Task: estimate the rev-vdW-DF2 on r2SCAN+rVV10 geometries result for the reaction Ti-O + HF → Ti-F + H-O of one molecule with one Ti-O bond in vitreous SrTiO₃ (at one 1.84 Å bond picked for a low product, with the attacked Ti bonded to 5 O, and the leaving O to 1 Ti and 4 Sr at angles of 89°, 95°, 105° and 159° to the bond) (remark: the same calculation in r2SCAN+rVV10 missed its lab check on reaction energies; a learned potential made the glass; other bonds change too; the search is unsure in glasses with a metal; the molecule falls apart with no barrier; the attacked bond doesn't fully break).
Answer: reaction energy (from the free gas and the empty glass, negative if favourable) -1.92 eV

Task: estimate the RPBE//rev-vdW-DF2 result for the reaction Al(C2H5)(Cp)* → Al(Cp)* + C2H5* on Al-terminated D023-ZrAl3(110) (remark: this method puts whole depositions too far uphill).
Answer: reaction energy (each species adsorbed separately) -0.37 eV

Q: What does r2SCAN+rVV10 give for the ligand transfer F* + AlCl2(CH3) → Cl* + AlFCl(CH3), which hands Cl to a top Al atom (originally bonded to 3 O and 3 F) on fluorinated α-Al₂O₃(0001) with 15.3 F/nm² (lateral cell area of 1.37 nm²) (remark: not checked against measurements; a surface atom is also pulled from its site)?
A: The reaction energy (from the separated reactants to the adsorbed products, before desorption) is 0.79 eV.

Q: What does r2SCAN+rVV10//rev-vdW-DF2 give for fluorine-assisted abstraction BH₃* + F* → BH₂* + HF* on Ir(211) precovered with 12.8 F per nm² (simulation cell of 1.09 nm² in the surface plane) (remark: not checked against measurements; the layer rearranges into a higher form than its reference, and a lower one may exist; a bond is so stretched that an adsorbate may be little more than its pieces; an adsorbed state may be short-lived)?
A: The reaction energy (each species adsorbed separately) is -1.63 eV.